Simulation summary

[DFT-PBEsol] Mg2Hf2Sc (I4/mmm, No. 139), constrained to the Mg2Hf2Ti lattice: density of states within about 0.2 eV of the Fermi level = 0.957 states/eV per atom
[hybrid DFT (HSE06)] beta-strontium disilicide (I41/amd, No. 141): density of states within about 0.2 eV of the Fermi level = 0.252 states/eV per atom
[OFR2] ordered In0.75Al0.25Sb (P2/m, No. 10), applied [100]–[010] shear of +1.2%: density of states within about 0.2 eV of the Fermi level = 0.610 states/eV per atom
[hybrid DFT (HSE06)] Ti3GaC (Pm-3m), +3% biaxial strain in the (001) plane, other dimensions held: density of states within about 0.2 eV of the Fermi level = 0.490 states/eV per atom, energy relative to the unstrained cell = 31.96 meV/atom, mean in-plane stress, positive in tension = 11.18 GPa
[r2SCAN-L] RhFe7 (Fm-3m, No. 225): density of states within about 0.2 eV of the Fermi level = 1.040 states/eV per atom, spin polarisation near the Fermi level = -69.92 %, largest spin moment on one atom = 2.807 μB
[BLYP] HfMnCoPt (Pmmm, No. 47): density of states within about 0.2 eV of the Fermi level = 0.563 states/eV per atom, mean Fermi velocity = 3.600 10⁵ m/s, spin polarisation near the Fermi level = -83.70 %, largest spin moment on one atom = 3.364 μB
[hybrid DFT (HSE06)] YbPt (Pm-3m), +2.4% biaxial strain in the (111) plane, other dimensions held: density of states within about 0.2 eV of the Fermi level = 0.408 states/eV per atom, mean Fermi velocity = 1.985 10⁵ m/s, energy relative to the unstrained cell = 13.37 meV/atom, mean in-plane stress, positive in tension = 3.848 GPa
[AM05] Ni2CuAl4 (R-3m, No. 166): density of states within about 0.2 eV of the Fermi level = 0.472 states/eV per atom
[MS0] Ti5Co4Ag (P4/mmm, No. 123), uniaxial strain ∥ [110]: +1.5%: density of states within about 0.2 eV of the Fermi level = 0.570 states/eV per atom, spin polarisation near the Fermi level = 53.61 %, largest spin moment on one atom = 1.309 μB
[DFT (r2SCAN)] CsCl-type yttrium antimonide (Pm-3m, No. 221): density of states within about 0.2 eV of the Fermi level = 0.624 states/eV per atom
[DFT-PBEsol] Ni3N2 (R-3c, No. 167): density of states within about 0.2 eV of the Fermi level = 1.108 states/eV per atom
[r2SCAN+rVV10] Zr4C2TeSe (P-6m2, No. 187): density of states within about 0.2 eV of the Fermi level = 0.209 states/eV per atom
[DFT-PBEsol] MnFeGe2 (P4/mmm), -2.25% biaxial strain in the (100) plane: density of states within about 0.2 eV of the Fermi level = 0.738 states/eV per atom, mean Fermi velocity = 3.019 10⁵ m/s, spin polarisation near the Fermi level = -32.29 %, largest spin moment on one atom = 0.694 μB, energy relative to the unstrained cell = 13.55 meV/atom, mean in-plane stress, positive in tension = -8.188 GPa
[hybrid DFT (HSE06)] Ni3Cu3Ga2 (Pmmm): density of states within about 0.2 eV of the Fermi level = 0.186 states/eV per atom, shear modulus (Hill average) = 70.11 GPa, Young's modulus (Hill average) = 183.4 GPa, Poisson's ratio (Hill average) = 0.308, longitudinal speed of sound in a polycrystal = 5.310 km/s, transverse speed of sound in a polycrystal = 2.797 km/s
[DFT-PBEsol] Hf3Zr3GaBi2 (P-62m, No. 189), under biaxial strain of +1.5% in the (11-20) plane: density of states within about 0.2 eV of the Fermi level = 0.379 states/eV per atom, energy relative to the unstrained cell = 5.517 meV/atom, mean in-plane stress, positive in tension = 2.717 GPa
[DFT-PBEsol] FeCoPdMn (I-4m2, No. 119), constrained to the FePtPdMn lattice: density of states within about 0.2 eV of the Fermi level = 0.936 states/eV per atom, mean Fermi velocity = 2.362 10⁵ m/s, spin polarisation near the Fermi level = -52.67 %, largest spin moment on one atom = 3.538 μB
[DFT-PBEsol] fcc iron: density of states within about 0.2 eV of the Fermi level = 1.617 states/eV per atom, mean Fermi velocity = 3.784 10⁵ m/s, spin polarisation near the Fermi level = -8.12 %, largest spin moment on one atom = 0.392 μB; vs observed: ordered moment = 0.7 μB (fcc, for Fe, metastable fcc phase)
[DFT (r2SCAN)] CdTa2Mo (P4/mmm, No. 123) (remark: doubtful): density of states within about 0.2 eV of the Fermi level = 0.335 states/eV per atom, mean Fermi velocity = 3.024 10⁵ m/s
[DFT (r2SCAN)] YCr3Ni2 (P6/mmm, No. 191): density of states within about 0.2 eV of the Fermi level = 1.335 states/eV per atom
[DFT (LDA)] Mn3CoPtNi (P4mm, No. 99): density of states within about 0.2 eV of the Fermi level = 0.784 states/eV per atom, spin polarisation near the Fermi level = 13.56 %, largest spin moment on one atom = 3.628 μB
[r2SCAN+SOC] CaRhFeP2 (I-4m2, No. 119): density of states within about 0.2 eV of the Fermi level = 0.385 states/eV per atom
[r2SCAN+rVV10] CoNiFe6 (Cmmm, No. 65): density of states within about 0.2 eV of the Fermi level = 0.599 states/eV per atom, spin polarisation near the Fermi level = -55.89 %, largest spin moment on one atom = 2.855 μB
[DFT-PBEsol] WNiP (P-62m, No. 189), uniaxial strain ∥ [0001]: -2.4%: density of states within about 0.2 eV of the Fermi level = 0.684 states/eV per atom, energy relative to the unstrained cell = 4.758 meV/atom, uniaxial stress, positive in tension = -4.737 GPa
[BEEF-vdW] antiperovskite Yb3AlC: density of states within about 0.2 eV of the Fermi level = 1.622 states/eV per atom
[DFT-PBEsol] MgHf2N (R3m, No. 160): density of states within about 0.2 eV of the Fermi level = 0.611 states/eV per atom, mean Fermi velocity = 3.519 10⁵ m/s, energy relative to the R-3m structure = 7.09 meV/atom
[DFT-PBEsol] NdAuAl (P-62m, No. 189) (remark: doubtful: the run may have ended in a false, metastable or unconverged electronic or spin state): density of states within about 0.2 eV of the Fermi level = 2.274 states/eV per atom, spin polarisation near the Fermi level = 78.22 %, largest spin moment on one atom = 3.093 μB
[DFT-PBEsol] Mn3Ni5 (Cmmm, No. 65), uniaxial strain ∥ [010]: -1%: density of states within about 0.2 eV of the Fermi level = 0.864 states/eV per atom, spin polarisation near the Fermi level = 18.30 %, largest spin moment on one atom = 3.275 μB, energy relative to the unstrained cell = 0.507 meV/atom, uniaxial stress, positive in tension = -1.161 GPa
[DFT (r2SCAN)] Al4SnC2Se (P-6m2, No. 187), constrained to the Sc4SnC2Se lattice: density of states within about 0.2 eV of the Fermi level = 0.195 states/eV per atom
[DFT-PBEsol] TiTaCu5Pt (Pmm2, No. 25): density of states within about 0.2 eV of the Fermi level = 0.701 states/eV per atom, shear modulus (Hill average) = 50.68 GPa, Young's modulus (Hill average) = 138.8 GPa, Poisson's ratio (Hill average) = 0.369, longitudinal speed of sound in a polycrystal = 4.611 km/s, transverse speed of sound in a polycrystal = 2.099 km/s
[HSE12s] Fe7Ni (P2/m, No. 10): density of states within about 0.2 eV of the Fermi level = 0.369 states/eV per atom, spin polarisation near the Fermi level = -42.53 %, largest spin moment on one atom = 3.074 μB
[DFT (r2SCAN)] VRh3 (P63/mmc, No. 194): density of states within about 0.2 eV of the Fermi level = 0.595 states/eV per atom
[DFT-PBEsol] Mn3Sn2Se2 (R-3m, No. 166), constrained to the Mn3Sn2S2 lattice: density of states within about 0.2 eV of the Fermi level = 0.331 states/eV per atom, spin polarisation near the Fermi level = -53.90 %, largest spin moment on one atom = 1.744 μB, magnetocrystalline anisotropy (positive for an easy axis) = 0.067 meV/atom, magnetocrystalline anisotropy per volume (positive for an easy axis) = 0.684 MJ/m³, orbital moment of the most magnetic element = 0.034 μB